Simulation summary

Task: estimate the HISS + one-dimensional multiphonon theory with HSE06 coupling result for C_i in monoclinic hafnia (P21/c) (total magnetic moment 0 μB for q = 0 and 1 μB for q = -1, metastable configuration at q = -1) (remark: a lower electronic state was found; one charge is never the lowest (negative U); such values missed their lab check badly, and real capture can be far faster).
Answer: direct multiphonon capture cross-section at 300 K (electron capture at charge 0) 3.7e-16 cm²